Simulation summary

PrNiBi (F-43m), (210) surface, no spin | r2SCAN+rVV10 | E_surf: 1.3 J m⁻²
MoC (molybdenum monocarbide) (Immm, orthorhombic) | PBEsol | formation energy per atom: -0.1 eV per atom; vs experiment: MoC (phase not stated): formation enthalpy -28.5 kJ/mol (298.15 K)
chalcopyrite-type BeSiP2, neutral V(Be) defect, Be-rich | r2SCAN | E_form: 3.9 eV
TlInCl2 (P2_13, cubic) | r2SCAN+rVV10 | decomposition energy ΔEd (compound minus competing phases): 48 meV/atom
Nb14Al6BC7 (P63/m) | r2SCAN | ρ_calc: 6.48 g/cm³ | crystal binding energy relative to isolated atoms: 6.62 eV per atom | N(EF): 0.366 per eV per atom
ZnGa2GeN4 (I-42m, tetragonal) | HSE06 | volume per atom: 11 Å³/atom
Li3In7P8 (I-4m2, tetragonal) | r2SCAN+rVV10 | volume per atom: 23 Å³/atom
Cs2CaMgCl6 (Fm-3m) | DD-RSH-CAM with spin-orbit coupling | computed energy by which the lowest direct gap exceeds the band gap with the DD-RSH-CAM functional: 0.00 eV